Formula  Space group  Case  Functional  Remark  Result
monolayer puckered GeS (free-standing) containing N_S  -  -  rev-vdW-DF2  not checked against measurements  E_form (neutral) relative to the isolated N₂ molecule and α-S 1.99 eV
bare Ag(111) substrate  -  ordered monolayer of the thiol C12H10S (R-SH → RS* + ½ H2, R = biphenyl-4-yl), molecular coverage 3.97 nm⁻², 2 per periodic cell  optB88-vdW on rev-vdW-DF2 geometries  this kind of calculation missed its lab check; without the metal adatoms that real thiolates bind; such changes were mostly too negative; noisy by about 0.05 eV  Φ_coated − Φ_uncoated -0.58 eV
interstitial H at the coincidence interface of Pnma NiSi(010) with Ta-terminated WC-type TaN(0001)  -  one solute atom per 1.42 nm², matched at 5:19 surface cells, rotated by 7.4°, TaN strained by 3.5% and -3%  DFT (PBEsol)  the same calculation in r2SCAN missed its lab check; an idealized interface, with no sites tried inside the TaN; the conductor would break within itself first  solute-induced change in the work of separation per solute atom in the Rice-Wang model, solute on the NiSi side after fracture (negative = embrittling) -0.14 eV
gas-phase dissociation BCl2(NEtMe)⁺ → BCl(NEtMe) + Cl⁺  -  -  ωB97M-V//ωB97X-D3(BJ)  not checked against measurements  dissociation energy at 0 K 9.26 eV
Al(CH₃CH(CH₃)O)(C₂H₅)₂* on Al-terminated γ-TiAl(110)  -  -  detailed balance with unit sticking on optB88-vdW//rev-vdW-DF2  the same calculation in rev-vdW-DF2 missed its lab check on binding energies; some starts fell apart, so it may be short-lived  log₁₀ of the desorption rate coefficient in s⁻¹ at 200 °C -1.8; log₁₀ of the desorption rate coefficient in s⁻¹ at 300 °C 1.9; log₁₀ of the desorption rate coefficient in s⁻¹ at 400 °C 4.5
gaseous NiH  -  name: nickel monohydride  CCSD(T)//ωB97X-D3(BJ)  not checked against measurements; a ground state's spin is unsure  EA (adiabatic) 0.43 eV; vertical detachment energy of the anion 0.52 eV
the gas-phase dissociative ionization e⁻ + LaCl2(NHMe) → LaCl2⁺ + NHMe + 2 e⁻  -  -  r2SCAN-D4//ωB97X-D3(BJ)  not checked against measurements  0 K thermochemical threshold energy 9.62 eV
monoclinic HfO₂  -  Fe at an interstitial site, charge 0, spin 1, about C1 symmetry, nucleus: Hf with 7 O at 2.10 to 2.24 Å and 1 Fe at 2.73 Å, 2.73 Å from the atom with the most spin  HSE06 hybrid DFT  -  atomic spin population (Voronoi partitioning) -0.150 electrons; l = 0 projected spin population in the atom's PAW sphere -0.001 electrons; N_p↑ − N_p↓ in the atom's PAW sphere -0.003 electrons; d-orbital spin population in the atom's PAW sphere -0.131 electrons
4H-SiC  -  Ag atom occupying a Si lattice site, hexagonal Si site, spin moment 1 μB in charge state -2 and 0 μB in charge state -3, metastable in charge state -3  r2SCAN meta-GGA  such barriers missed their lab check, and real ones can be far lower  classical barrier for electron capture at charge state -2 (configuration-coordinate diagram) 0.02 eV; E_b (Marcus), electron capture, q = -2 0.02 eV
atomic I adsorbed on Si-terminated PtSi(011) (axes b < a < c) precovered with 6.3 Cl per nm²  -  periodic surface cell of 1.58 square nanometres  rev-vdW-DF2  the surface itself rearranges  total net Bader charge summed over the adsorbate atoms -0.14 e; change in work function due to adsorption -0.12 eV; highest-frequency harmonic mode of the adsorbate 119 1/cm
single Ca atom on freestanding pristine hexagonal bilayer SiO₂  -  as adsorbed, periodic sheet model with 84 atoms  HSE06+rVV10 on r2SCAN+rVV10 geometries  -  E_HOMO vs. vacuum level on the side with the atom -3.06 eV; lowest unoccupied molecular orbital (LUMO) energy with respect to the vacuum on the atom's side of the sheet -2.22 eV
one added water molecule (whole or as two hydroxyls) in amorphous In-Ga-Zn oxide (In:Ga:Zn = 3:1:2)  -  at a site beside a void where it rests at charge 0 as two hydroxyls, with O bonded to Ga at 1.86 Å, Zn at 2.02 Å, and O bonded to In at 2.11 Å, In at 2.33 Å  HSE06 (relaxed in HSE06)  a learned potential made the glass; not checked against measurements, and a related check on crystals missed; one site in one model  energy change on splitting the molecule into two hydroxyl groups -0.71 eV
Zn-Zr co-doped wurtzite GaN with 25% Zn and 25% Zr on the cation sites  -  unstressed single-domain crystal, disorder represented by a single Ga₂₄Zn₁₂Zr₁₂N₄₈ quasirandom cell  HSE06 hybrid DFT  the same calculation in r2SCAN+rVV10 missed its lab check  33 component of the piezoelectric strain tensor d 21.6 pm/V; 31 component of the piezoelectric strain tensor d -7.6 pm/V; 15 component of the piezoelectric strain tensor d -3.3 pm/V; d33,f of a substrate-clamped film along the c axis 12.98 pm/V
amorphous In-Zn oxide (In:Zn = 1:2)  -  O atom (bonded to 1 In and 3 Zn; 3.57 Å from the defect) at interstitial H (charge -1; as H on metal; nearest metals Zn at 1.6 Å, Zn at 1.8 Å, Zn at 2.3 Å, Zn at 3.1 Å and In at 3.3 Å)  LAK on r2SCAN geometries  such values missed their lab check; a learned potential made the glass; usually not the lowest form at this charge; includes a lasting rearrangement of the glass; the sign means little, as η is near 1  ¹⁷O QCC (C_Q) 2.07 MHz
clean ruthenium (0001) surface  -  tetrakis(tert-butoxo)hafnium adsorbed on a full inhibitor layer of bis(dimethylamino)dimethylsilane (bound by SiMe2(NMe2)2 → SiC6H17N2* + ½ H2; 1.9 per nm²), 1.57 nm² periodic slab model  rev-vdW-DF2//r2SCAN+rVV10  not checked against measurements  ΔE_ads for the molecularly adsorbed state (negative = stable) -0.76 eV
methylated amorphous SiO2 (a model of SiOCH), with 2.8 Si-CH3 and 1.4 OH per nm²  -  reaction CF3COOH → C2HO2F3(CH3)* (in which the surface's Si-C bond parts, with what it took from the surface in brackets), 1.45 nm² cell  rev-vdW-DF2//r2SCAN+rVV10  r2SCAN+rVV10 missed its lab check on barriers; one patch of a glass that a learned potential made; the slab may have a lower form  activation energy from the adsorbed state 2.70 eV; transition-state level, with the zero of energy at the separated reactants 1.94 eV
Zn-Hf co-doped wurtzite GaN with 8.33% Zn and 8.33% Hf on the cation sites  -  unstressed, disorder represented by a single Ga₄₀Zn₄Hf₄N₄₈ quasirandom cell  HSE06 on r2SCAN+rVV10 geometries  this method missed its lab check  calculated energy gap (counting any defect levels) 2.91 eV
process e⁻ + Zr(NCO)₄ → Zr(NCO)₃⁻ + NCO (DEA, gas phase)  -  -  r2SCAN-D4//ωB97X-D3(BJ)  not checked against measurements; a ground state's spin is unsure  0 K thermochemical threshold energy 3.68 eV
W  Im3̄m, cubic  free-standing [110] nanowire (d = 1.04 nm), periodic cell of 24 atoms, current parallel to the wire, at 300 K  RPBE on rescaled r2SCAN geometries  not checked against measurements  ballistic electrical conductance for a chemical potential shift of -0.2 eV 8.50 G₀; ballistic electrical conductance for a chemical potential shift of -0.1 eV 8.49 G₀; ballistic electrical conductance for a chemical potential shift of +0.1 eV 7.17 G₀; ballistic electrical conductance for a chemical potential shift of +0.2 eV 6.66 G₀
gas-phase dissociative ionization e⁻ + SiCpF3 → SiCpF2⁺ (rearranged) + F + 2 e⁻  -  -  PBE0-D3(BJ)//ωB97X-D3(BJ)  not checked against measurements  0 K thermochemical threshold energy 13.33 eV
beta-Si₃N₄  -  Se atom occupying a N lattice site, 3-fold Si-coordinated N site, mean distance 1.73 Å, total magnetic moment 1 μB for q = 0 and 0 μB for q = -1  HSE06 hybrid DFT  one charge is never the lowest (negative U); such values missed their lab check  lattice relaxation energy in charge state 0, starting from the relaxed structure of charge state -1 1.26 eV; Huang–Rhys factor in charge state 0, starting from the geometry of charge state -1 27; accepting-mode phonon energy ħΩ for charge state 0, along the 0/-1 configuration coordinate 41 meV; lattice relaxation energy in charge state -1, starting from the relaxed structure of charge state 0 1.38 eV; Huang–Rhys factor in charge state -1, starting from the geometry of charge state 0 27; accepting-mode phonon energy ħΩ for charge state -1, along the 0/-1 configuration coordinate 46 meV
Sc substituting for Al at the Σ3 (112)[1-10] symmetric tilt grain boundary in L12 Al3Sc  -  areal solute density 1.22 atoms/nm²  LAK + Landauer transport  the same calculation in r2SCAN missed its lab check on pure metals' clean boundaries; may not be converged  Δγ_GB (specific resistance change from the clean GB) 0.040 fΩ m²; Sharvin-corrected specific resistance 1.82 fΩ m²; mean reflection coefficient for electrons 50.5 %; Landauer conductance per unit area 0.2780 ×10¹⁵ S/m²
the gas-phase reaction SiHCl3 + HF → SiHFCl2 + HCl  -  -  transition-state theory on ωB97M-V//PBE0-D3(BJ)  not checked against measurements; the barrier from the reactants' complex may be much higher  base-10 logarithm of the per-molecule reaction rate in s⁻¹ at 200 °C and p(co-reactant) = 100 Pa -8.7; base-10 logarithm of the per-molecule reaction rate in s⁻¹ at 300 °C and p(co-reactant) = 100 Pa -6.7; base-10 logarithm of the per-molecule reaction rate in s⁻¹ at 400 °C and p(co-reactant) = 100 Pa -5.2
Cu(cyclo[CCHCHCHCH])(P(CH3)3) adsorbed on Al-terminated θ-CuAl2(001)  -  -  RPBE//rev-vdW-DF2  the same calculation in rev-vdW-DF2 missed its lab check; some starts fell apart, so it may be short-lived  E_form using solid Cu and CH₄, PH₃ and H₂ gases as references 8.10 eV
Si-N cleavage reaction in the SiN_x wet etch by aqueous HCl (model cluster Si(OH)₃-NHSiH₃)  -  extra explicit H2O: 3, etchant: 1 mol/L, preassociated, mechanism: associative  ωB97M-V/SMD//B3LYP-D4  this method missed its lab check; ωB97M-V's Si-N barriers are far below those from measured etch rates  Gibbs free energy barrier at 25 °C (largest rise from the reactants or any preceding minimum) 44.0 kJ mol⁻¹; log10(k_Eyring/s⁻¹) per bond at 25 °C with 1 mol/L pre-associated etchant 5.1
Al3 Ti1  I4/mmm, tetragonal  Si atom occupying a Ti lattice site, chemical potentials bounded by the elemental phases or spontaneous vacancy formation, competing compounds not considered  optB86b-vdW on r2SCAN geometries  not checked against measurements  Si impurity formation energy in the Ti-rich limit, referenced to bulk Si 2.81 eV; Si impurity formation energy in the Al-rich limit, referenced to bulk Si 1.21 eV
dissociation step N₂H₄(ad) → 2 NH₂(ad) on Rh(111) initially covered with 1.9 × 10¹⁴ acac per cm²  -  1.57 nm² cell, acac: acetylacetonate  RPBE//rev-vdW-DF2  the clean surface's cell may differ in width  ΔE_TS relative to the clean surface (gas-phase reference for both) 0.21 eV
the gas-phase reaction TiCl4(NMe3) → TiCl4 + NMe3  -  -  PBE0-D3(BJ)  not checked against measurements  bond-breaking enthalpy at 298 K 66.0 kJ mol⁻¹; ΔS(298 K, 1 bar) for the reaction 173 J/(mol K)
aqueous conversion of [Cu(C3H4N2)(H2O)4]²⁺ (square pyramidal, doublet, ligand bound by 1 ring N, protonated at ring N) to [Cu(C3H4N2)(H2O)5]²⁺ (octahedral, doublet, ligand bound by 1 ring N, protonated at ring N)  -  balanced by liquid water; ligand, in any protonation state: imidazole  ωB97M-V/SMD//B3LYP-D4 with 12 explicit outer waters and a learned potential's vibrations  not checked against measurements; unsure by about 10 kJ/mol  ΔG⦵ at 25 °C 2.0 kJ mol⁻¹
Si  Fd-3m  Pb on Si's site at the 30° Shockley partial, Burgers vector 1/6⟨112⟩, line along ⟨110⟩, glide plane (111), core structure: glide set, with its core atoms paired along the line, one defect per 15.4 Å of line  HSE06 on r2SCAN geometries  the same calculation in r2SCAN missed its lab check  dislocation binding energy for a Fermi level 0.16 eV above the valence band maximum, positive if attractive 0.41 eV; dislocation binding energy for a Fermi level 1.11 eV above the valence band maximum, positive if attractive 0.41 eV
gaseous Mo(tBu)Cl5  -  name: (tert-butyl)pentachloromolybdenum  binary-encounter-Bethe (BEB) theory on Hartree-Fock orbitals with an ωB97M-V threshold  not checked against measurements; Hartree-Fock's electronic state may differ from DFT's  total cross section for ionization by electron impact at 10 eV 0.0926 Å²; total cross section for ionization by electron impact at 12 eV 0.565 Å²; total cross section for ionization by electron impact at 15 eV 3.23 Å²; total cross section for ionization by electron impact at 20 eV 9.97 Å²; total cross section for ionization by electron impact at 30 eV 19.6 Å²; total cross section for ionization by electron impact at 50 eV 27.6 Å²
interstitial chlorine in amorphous indium zinc oxide (In:Zn = 1:5)  -  at a site where it rests at charge -1 as a chloride ion, with Cl bonded to Zn at 2.45 Å, Zn at 2.46 Å, Zn at 2.51 Å, In at 2.73 Å, Fermi level at the conduction band minimum, against ½Cl2  DD-PBE0  a learned potential made the glass; not checked against measurements; one site in one model  energy required to form the defect in charge state -1 -0.85 eV